Calculated properties

| Compound | Case | Theory | B-N Wiberg bond order (bond to the leaving group) | Intrinsic atomic orbital charge on the central B [e] | Intrinsic atomic orbital charge on the leaving N [e] |
|---|---|---|---|---|---|
| second transition state in the aqueous cleavage of the B-N bond of B(NH2)2-NHB(NH2)2 (a cluster model of boron nitride) by water | 3 further explicit waters, in pure water, associative path; at this point: H transfer | ωB97M-V/SMD//B3LYP-D4 | 0.72 | 0.79 | -0.80 |